First-principles data

Cd3STe2 [I-4m2]
functional: HSE06
calculated energy gap: 1.35 eV

HfNbO4 [P-4m2]
functional: PBEsol
elastic stiffness coefficient c33: 328.1 GPa
elastic stiffness coefficient c44: 26.49 GPa
Poisson's ratio νH in the Hill approximation: 0.350

HfSSe [Cm]
functional: PET-OMat-S (machine-learned potential)
ΔEf: -1.45 eV atom⁻¹

AgCuAl2 [Cm], +1.6% uniaxial strain along [001]
functional: PET-OMat-S (machine-learned potential)
V/N: 15.3 Å^3/atom

Pb4SnTe5 [I4/mmm]
functional: PBE
ΔEf: -0.39 eV atom⁻¹

ordered Ga0.75Al0.25P [Cm]
functional: r2SCAN
minimum distance from Ga to its nearest neighbors: 2.361 Å
distance from Ga to its farthest first-shell neighbor: 2.364 Å

AlSb [I-4m2]
functional: r²SCAN+D3(BJ)
ΔEf: 0.10 eV atom⁻¹
experimental value: AlSb (F-43m): formation enthalpy = -50.2 kJ/mol, or -0.26 eV/atom

ordered In0.125Ga0.875P0.125As0.875 [Cm], +3% (001) biaxial strain
functional: PBE
E_strain: 15.21 meV per atom
average of the two in-plane principal stresses (tension taken as positive): 3.329 GPa

Al2C3Zr5 [R-3m], -1.5% (0001) biaxial strain
functional: PBEsol
DOS within ~0.2 eV of EF: 0.312 states/eV per atom
E_strain: 8.131 meV per atom
average of the two in-plane principal stresses (tension taken as positive): -5.286 GPa

Cu6GaGe [Pmm2]
functional: PET-OMAD-S (machine-learned potential)
G_VRH: 46.44 GPa
E_VRH: 124.5 GPa
Poisson's ratio νH in the Hill approximation: 0.340
longitudinal wave speed cL in a polycrystal: 4.617 km s⁻¹
polycrystalline transverse sound velocity: 2.273 km s⁻¹
elastic-constant Debye temperature TD: 331.1 K

MgCdCo2O4 [Pm]
functional: PBE
remark: not the ground state
V/N: 13.2 Å^3/atom

BaHfS3 [P4mm], on the lattice of SrHfS3
functional: PBEsol
calculated minimum direct band gap: 0.984 eV